Calculations on RhCuZn2 (space group #123) with DFT-r2SCAN yield an average volume per atom of 13 Å³/atom.
Calculations on C14H11Br2N (space group P21) with r²SCAN+rVV10 yield an average volume per atom of 11 Å³/atom.
Calculations on La10In3As3 (space group P-62m) with DFT-r2SCAN yield an average volume per atom of 32 Å³/atom.
With DFT-r2SCAN, we obtain for Ta2Ru6B (space group #225) an average volume per atom of 14 Å³/atom.
With DFT-r2SCAN, we obtain for CaYPt2In4 (space group #38) an average volume per atom of 22 Å³/atom.
Calculations on Zr3Pd3Zn2Al (space group Amm2) with DFT-r2SCAN yield an average volume per atom of 17 Å³/atom.
Calculations on Zn2InCr3S8 (space group #166) with DFT-r2SCAN yield an average volume per atom of 19 Å³/atom.
With DFT-r2SCAN, we obtain for Ag2CuInSe4 (space group #121) an average volume per atom of 23 Å³/atom.
Calculations on YMgPd2As2 (space group #194) with DFT-r2SCAN yield an average volume per atom of 18 Å³/atom.
Calculations on BaBiBr (space group #11) with r²SCAN+rVV10 yield an average volume per atom of 35 Å³/atom.
Calculations on Cs2CuAuI6 (space group #139) with r²SCAN+rVV10 yield an average volume per atom of 39 Å³/atom.
Calculations on CsKSnS3 (space group #12) with r²SCAN+rVV10 yield an average volume per atom of 32 Å³/atom.